Simulation summary

MeSO3H adsorbed on amorphous SiO2 with 2.1 OSiMe3 and 2.1 OH per nm², adsorbed as the whole molecule, 0.69 per square nanometre
functional: r2SCAN+rVV10
remark: distant slab atoms move, so it may depend on the cell's size; one small patch, and a learned potential made the glass; the surface is metastable, as it has a lower form
shortest H-bond donated by the adsorbate (O–H···O, H···acceptor distance): 1.70 Å
largest change in S-O bond length on adsorption: -0.033 Å
largest change in O-H bond length on adsorption: 0.027 Å